With GGA-PBEsol, we obtain for the (10-10) facet of BaCP<sub>2</sub> (#166) (9.0 Å film) a surface energy of 0.03 J/m².

Calculations on the (1 0 0) facet of stishovite (SiO<sub>2</sub>) (#136) (8.5 Å film) with PBE+D3 (remark: doubtful: it includes the strain energy of another functional's geometry) yield a surface energy of 1.32 J/m². In the lab, SiO2 (amorphous) shows a mean surface energy of 0.26 J/m² (siloxane (Si-O-Si) surface).

With WC, we obtain for the (10-10) facet of intermetallic NbMo<sub>2</sub> (#164) (15.5 Å film) (remark: doubtful: it includes the strain energy of another functional's geometry) a surface energy of 3.16 J/m².

Calculations on the (001) surface of Al2Cu (C2/m) (9.0 Å film) with GGA-PBEsol (remark: doubtful: it includes the strain energy of another functional's geometry) yield a surface energy of 0.89 J/m².

With DFT-LDA, we obtain for the (1 0 0) facet of intermetallic Sr<sub>2</sub>Pt<sub>2</sub>Cd (#71) (4.5 Å film) (remark: doubtful: it includes the strain energy of another functional's geometry) a surface energy of 0.88 J/m².

Calculations on the (10-10) facet of AlVC<sub>2</sub> (aluminum vanadium carbide) (#186) (14.3 Å film) with GGA-PBEsol yield a surface energy of 1.92 J/m².

Calculations on the (11-20) surface of NbS (P-6m2) (4.9 Å film) with optB88-vdW yield a surface energy of 1.18 J/m².

Calculations on the (11-20) facet of ordered Hg<sub>0.5</sub>Zn<sub>0.5</sub>S (#156) (8.0 Å film) with PET-OMat-S (machine-learned potential) yield a surface energy of 0.17 J/m².

With GGA-PBE, we obtain for the (0 1 0) facet of Ta<sub>2</sub>VC<sub>3</sub> (tantalum vanadium carbide) (#71) (4.4 Å film) (remark: doubtful: it includes the strain energy of another functional's geometry) a surface energy of 1.66 J/m².

With SevenNet-0 (machine-learned potential), we obtain for the (1 0 0) facet of ordered Ta<sub>0.5</sub>Nb<sub>0.5</sub>As<sub>0.5</sub>P<sub>0.5</sub> (#44) (6.7 Å film) a surface energy of 1.80 J/m².

With GGA-PBE, we obtain for the (010) surface of WGeSi (Cmcm) (12.1 Å film) a surface energy of 1.81 J/m².

Calculations on the (1 1 0) facet of intermetallic CoPdNi (#107) (5.5 Å film) with GGA-PBEsol yield a surface energy of 2.28 J/m².

With optB86b-vdW, we obtain for the (110) surface of VNiSi (F-43m) (9.6 Å film) (remark: doubtful: it includes the strain energy of another functional's geometry) a surface energy of 2.18 J/m².

Calculations on the (11-20) facet of TiNbCN (#160) (6.1 Å film) with MACE-MPA-0 (machine-learned potential) yield a surface energy of 2.55 J/m².

Calculations on the (0 1 0) facet of Al<sub>3</sub>Ga<sub>3</sub>As<sub>4</sub>Sb<sub>2</sub> (#8) (12.5 Å film) with GGA-PBE yield a surface energy of 0.64 J/m².

With r²SCAN, we obtain for the (10-10) facet of HfN (hafnium nitride) (#194) (5.5 Å film) (remark: doubtful: it includes the strain energy of another functional's geometry) a surface energy of 2.13 J/m².

Calculations on the (0 0 1) facet of B1 KH (5.6 Å film) with GGA-PBEsol yield a surface energy of 0.15 J/m².

With MACE-MPA-0 (machine-learned potential), we obtain for the (010) surface of RhIrO4 (Cmmm) (6.4 Å film) a surface energy of 0.74 J/m².

Calculations on the (10-10) surface of TaN (P-62m) (12.0 Å film) with GGA-PBEsol yield a surface energy of 3.01 J/m².

With vdW-DF, we obtain for the (110) surface of MnCo3 (Pmmm) (6.1 Å film) (remark: doubtful: it includes the strain energy of another functional's geometry) a surface energy of 1.97 J/m².

Calculations on the (11-20) facet of VTaC<sub>2</sub> (vanadium tantalum carbide) (#166) (6.2 Å film) with GGA-PBE yield a surface energy of 3.16 J/m².

With PET-OMat-S (machine-learned potential), we obtain for the (010) surface of Pd2Pt4Ge3 (Amm2) (17.3 Å film) a surface energy of 1.20 J/m².

Calculations on the (100) surface of Hf3Ti2N5 (C2/m) (13.6 Å film) with GGA-PBE yield a surface energy of 2.47 J/m².

With PET-MAD-S 1.6 (machine-learned potential), we obtain for the (1 0 0) facet of CdZn<sub>2</sub>S<sub>2</sub>Se (#119) (4.0 Å film) a surface energy of 0.39 J/m².